Calculations on a sheet of NbTe2 with PBEsol+SOC yield a workfunction of 5.05 eV.

Calculations on cubic PdPtMg2 (Fm-3m) (ε_[111] = +1%, uniaxial) with r2SCAN yield a calculated bandgap of 0.00 eV.

Calculations on CuAu-I InAlAs2 (-1.2% isotropic strain within the (001) plane) with PBEsol yield a unit-cell parameter a of 4.108 Å, a cell length c of 5.951 Å, a theoretical density of 4.822 g/cm3, an average nearest-neighbor distance of 2.503 Å, a shortest As–X distance (X in the first shell) of 2.467 Å and a longest As bond length in the first coordination shell of 2.609 Å.

With PBE, we obtain for orthorhombic SnGe2SiO8 (Pmmm) (+0.75% isotropic strain within the (001) plane) a longest O bond length in the first coordination shell of 2.003 Å and a lattice strain Δd/d_0 of the (001) planes of -0.173 %.

With PET-OMAD-S+D3(BJ) (machine-learned potential), we obtain for cubic TiZrBa2O6 (Fm-3m) an average volume per atom of 13.3 Å³ per atom.

Calculations on tetragonal LuSi2NbO8 (I-4m2) with SevenNet-l3i5+D3(BJ) (machine-learned potential) (remark: without LO-TO splitting) yield a highest Γ-point phonon frequency of 1037 1/cm.

With PBE, we obtain for rhombohedral Zr2CN (R-3m) a calculated bandgap of 0.00 eV.

With WC, we obtain for spinel Ni2CuS4 a calculated bandgap of 0.00 eV.

With PET-OMat-S (machine-learned potential), we obtain for hexagonal SnNi2 (P6_3/mmc) a B_0 of 150 GPa.

With PBEsol, we obtain for LiNbO3-type TiZnO3 an average volume per atom of 10.2 Å³ per atom.

Calculations on orthorhombic SnCu6Sb (Pmm2) (ε_[001] = +1.5%, uniaxial) with PET-OMAD-S (machine-learned potential) yield an average volume per atom of 14.1 Å³ per atom.

Calculations on orthorhombic NiSrBO4 (Ccc2) with PBE+U yield an E_form of -2.34 eV/atom.

Calculations on rhombohedral Al2GaLaO6 (R3) with r2SCAN+rVV10 yield a CBM effective mass of 0.40 m0.

Calculations on rocksalt HfN (Fm-3m) with PBE yield a DOS within ~0.4 eV of E_F of 0.299 states/eV per atom.

Calculations on diamond cubic Si (Fd-3m) with GW (G0W0 from PBE) yield a calculated direct band gap of 3.190 eV. When it is measured, the smallest direct gap is 3.4 eV (diamond, approximate).

With PBE+D3(BJ), we obtain for Ga2SeS (P-6m2) a calculated direct band gap of 1.034 eV.